Computed values

Q: What does DFT-r2SCAN give for an In atom (neighbours O at 2.14, 2.18, 2.22, 2.23, 2.27 and 2.51 Å; nearest metal Ga at 2.97 Å; 5.29 Å from the defect) at an O vacancy (charge +1; the missing O was bonded to 1 Ga and 2 Zn; nearest metals Ga at 1.8 Å, Zn at 2.0 Å, Zn at 2.2 Å, Zn at 3.0 Å and Ga at 3.6 Å) in low-density a-InGaZnO₄ model with ρ = 5.24 g·cm⁻³ (remark: a learned potential made the glass; this form is never the stable one in HSE06)?
A: The s-like net spin within the atom's PAW radius is 0.002 electrons, the p-electron spin moment of the atom within its PAW sphere is 0.000 electrons and the atomic d spin population ρd within the PAW radius is 0.000 electrons.

Q: What does HSE06 on r2SCAN geometries give for a Zn atom (neighbours O at 1.83, 1.90 and 2.03 Å; H at 1.68 Å; nearest metal Zn at 2.71 Å; 1.68 Å from the defect) at interstitial H (charge 0; as H on metal; nearest metals Zn at 1.7 Å, Zn at 1.8 Å, Zn at 3.0 Å, Zn at 3.1 Å and Zn at 3.3 Å) in amorphous Ga-Zn-O with Ga:Zn = 1:5 (remark: a learned potential made the glass; this form is never the stable one in HSE06)?
A: The s-like net spin within the atom's PAW radius is -0.019 electrons, the p-electron spin moment of the atom within its PAW sphere is 0.016 electrons and the atomic d spin population ρd within the PAW radius is 0.091 electrons.

Q: What does LAK on r2SCAN geometries give for a Ga atom (neighbours O at 1.84, 1.85, 1.86 and 1.95 Å; nearest metal Ga at 2.94 Å; 2.07 Å from the defect) at an O vacancy (charge +1; the missing O was bonded to 4 Ga; nearest metals Ga at 1.7 Å, Ga at 2.1 Å, Ga at 2.2 Å, Ga at 2.3 Å and Ga at 3.3 Å) in Ga₂O₃ (amorphous) (remark: a learned potential made the glass; this form is never the stable one in HSE06)?
A: The s-like net spin within the atom's PAW radius is 0.005 electrons, the p-electron spin moment of the atom within its PAW sphere is 0.008 electrons and the atomic d spin population ρd within the PAW radius is 0.008 electrons.